First-principles data

Crystal  Space group  System  Method  Remark  Result  measured
TiMoAl4  #38  silicon substitutional on aluminum (site 3 of 4), substitution level 1/24  r²SCAN  -  density of states within about 0.4 eV of the Fermi level 0.552 states/eV per atom  -
TaW2MoN4  #156  -  PBEsol  -  lattice constant a 2.968 Å; lattice constant c 12.49 Å  -
(110) YSc2N3 surface  #139  9.3 Å thick  PBE  -  ionization potential 3.2 eV  -
CsBaI3  Pnma  (001) surface, 10.1 Å film  r²SCAN  -  ionization potential 5.8 eV  -
Y2O3  R-3c  (0001) surface, 5.1 Å film  PW91  -  calculated band gap 1.9 eV  bulk Y2O3 (Ia-3): band gap = 5.6 eV (approximate)
1T-palladium ditelluride  -  -  PBE  doubtful: it includes the strain energy of another functional's geometry  formation energy -0.3 eV per atom  formation enthalpy = -75.75 kJ/mol, or -0.2617 eV/atom (298.15 K, solution calorimetry)
GeSi5  #156  neutral germanium vacancy defect, supercell of 24 atoms  PBE  -  mean outward shift of the defect site's first shell of neighbours -0.142 Å; largest shift of a host atom 0.196 Å  -
diamond (carbon)  -  (110) facet, 3.8-Å-thick slab passivated with hydrogen  PBEsol  -  ionization potential 3.8 eV  -